Formula; Symmetry; System; Method; Remark; Result; lab value
zinc oxide (ZnO); -; Se_O, sublattice concentration 1/24; LDA; doubtful: it includes the strain energy of another functional's geometry; substitution energy 3.26 eV; -
Ba2YB2O6Cl; P21/m; La substituting for Y, 1 in 4; r²SCAN+D3(BJ); doubtful: it includes the strain energy of another functional's geometry; substitution energy 0.72 eV; -
HfPdAs; P-62m; (10-10) surface, 23.0 Å film; r²SCAN+SOC; -; density of states N(E) averaged over approximately E_F ± 0.2 eV 0.581 states/eV per atom; -
In₃Ag₆Au₅; P3m1, No. 156; Sn_In (site 3 of 3), with 16.7% tin; r²SCAN+SOC; -; density of states N(E) averaged over approximately E_F ± 0.4 eV 0.287 states/eV per atom; -
(001) AlVF₅ surface; Immm, No. 71; t_film = 7.6 Å; r²SCAN; -; magnetic moment per atom 0.43 μB/atom; -
HfV3Bi2; Cmcm; -; r²SCAN; doubtful; "density of states N(E) averaged over approximately E_F ± 0.4 eV 0.463 states/eV per atom; electron spin polarization in an energy window around E_F -54.10 %; max. atomic spin moment m_s 1.834 Bohr magnetons"; -
(010) YHOSe surface; P2₁/m, No. 11; t_film = 5.9 Å; HISS; -; valence band maximum below the vacuum level 5.56 eV; -
Ti6WO12; R-3; -; r²SCAN; -; mean atomic volume 10.3 Å3/atom; -
β-aluminum titanate; Cmcm, No. 63; W_Ti, sublattice concentration 1/6; LDA; -; "total spin moment m_s of the cell 1.962 Bohr magnetons; max. atomic spin moment m_s 1.170 Bohr magnetons"; -
Pt2SbSe3; P-3; As substituting for Sb, 1 in 6; r²SCAN+rVV10; -; density of states N(E) averaged over approximately E_F ± 0.4 eV 0.365 states/eV per atom; -
Bi3Te2Se2; C2/m; (110) surface, 8.3 Å film; PBEsol; -; conduction band minimum below the vacuum level 4.04 eV; -
IrPTe; Pmn2₁, No. 31; -; SevenNet-l3i5 (machine-learned potential); without LO-TO splitting; top zone-centre optical mode 362 cm⁻¹; -
SnAgCuS₂Se; P2₁, No. 4; -; PET-OMAD-S (machine-learned potential); -; mean atomic volume 22.5 Å3/atom; -
palmierite-type Nb₂Ba₃O₈; R3̄m, No. 166; In_Nb, sublattice concentration 1/4; HISS; -; "calculated largest eigenvalue gap in the neighborhood of the Fermi level 2.812 eV; calculated energy of the lowest unoccupied state relative to the highest occupied state 1.083 eV; total spin moment m_s of the cell 2 Bohr magnetons; max. atomic spin moment m_s 0.651 Bohr magnetons"; -
BiLuO₃; Pnma, No. 62; Ti_Bi, with 12.5% titanium; HSE06; -; "calculated largest eigenvalue gap in the neighborhood of the Fermi level 1.587 eV; calculated energy of the lowest unoccupied state relative to the highest occupied state 1.587 eV; total spin moment m_s of the cell 1 Bohr magnetons; max. atomic spin moment m_s 0.152 Bohr magnetons"; -
antimony phosphide (SbP); P1̄, No. 2; neutral Sb_P, P-rich environment, 36 atoms per supercell; HSE06+D3(BJ); doubtful: it includes the strain energy of another functional's geometry; energy of formation -0.15 eV; -
IrTaSr; P4/nmm, No. 129; -; PBEsol; -; "elastic constant C33 52.37 GPa; elastic constant C44 27.85 GPa; ν_H 0.283; longitudinal sound speed in the polycrystalline material 3.255 km/s; polycrystalline transverse sound velocity 1.792 km/s; Debye temperature from elastic constants 203.5 K"; -
Al₃FeMn₂; P4/mmm, No. 123; -; r²SCAN; -; "density of states N(E) averaged over approximately E_F ± 0.2 eV 0.606 states/eV per atom; electron spin polarization in an energy window around E_F -16.37 %; max. atomic spin moment m_s 2.521 Bohr magnetons"; -
Zn₂Hg₃SeTe₄; Imm2, No. 44; neutral Se_Te (site 4 of 4), supercell size: 30 atoms; HSE06; -; "calculated largest eigenvalue gap in the neighborhood of the Fermi level 0.485 eV; calculated energy of the lowest unoccupied state relative to the highest occupied state 0.485 eV"; -
La2Ir4AlSn3; P-4m2; -; PBEsol; -; density of states N(E) averaged over approximately E_F ± 0.4 eV 0.619 states/eV per atom; -
W3CoB3; Cmcm; -; r²SCAN; -; density of states N(E) averaged over approximately E_F ± 0.4 eV 0.407 states/eV per atom; -
(100) InCuPt₂ surface; I4/mmm, No. 139; t_film = 8.1 Å; PET-OMat-S (machine-learned potential); -; specific surface energy 1.39 J m-2; -
ilmenite nickel titanate; R3̄, No. 148; -; r²SCAN+rVV10; "not the ground state; doubtful: it includes the strain energy of another functional's geometry"; enthalpy of formation -2.53 eV/atom; formation enthalpy = -1202.4 kJ/mol (298 K)
Sn₃Se₄; R3̄m, No. 166; neutral V_Sn (site 1 of 2), Se-rich environment, 28 atoms per supercell; vdW-DF-C09; doubtful: it includes the strain energy of another functional's geometry; energy of formation -0.06 eV; -
(112̄0) MoW₄Nb surface; P3m1, No. 156; t_film = 4.5 Å; PBEsol; -; work function 4.61 eV; -
Rh5Co; P-3m1; (10-10) surface, 4.6 Å film; r²SCAN+rVV10; -; calculated bandgap energy 0.00 eV; -
(100) SnLaSe surface; P4/nmm, No. 129; t_film = 4.2 Å; BEEF-vdW; doubtful; density of states N(E) averaged over approximately E_F ± 0.2 eV 0.167 states/eV per atom; -
Al₂AsSb; I4̄2d, No. 122; -; MACE-MPA-0 (machine-learned potential); -; "G_VRH 29.17 GPa; Young's modulus E in the Hill approximation 75.53 GPa; elastic constant C11 85.75 GPa; elastic constant C12 48.40 GPa; elastic constant C13 49.08 GPa; elastic constant C33 87.09 GPa"; -
NbReS2Te2; Imm2; (110) surface, 10.2 Å film; PBEsol; -; density of states N(E) averaged over approximately E_F ± 0.2 eV 0.460 states/eV per atom; -
Ag₂Sr₃; R3̄, No. 148; neutral V_Ag, supercell size: 30 atoms; HISS; -; density of states N(E) averaged over approximately E_F ± 0.4 eV 0.636 states/eV per atom; -
Mn₂MgCl₆; C2/m, No. 12; neutral V_Cl (next to 2 Mg and 1 Mn), 36-atom supercell, referenced to the pure elements; rVV10; not the ground state; energy of formation 3.94 eV; -
Al₄In₃AuBa₂; P4̄m2, No. 115; neutral In_Al (site 2 of 3), supercell size: 30 atoms; r²SCAN; -; density of states N(E) averaged over approximately E_F ± 0.4 eV 0.346 states/eV per atom; -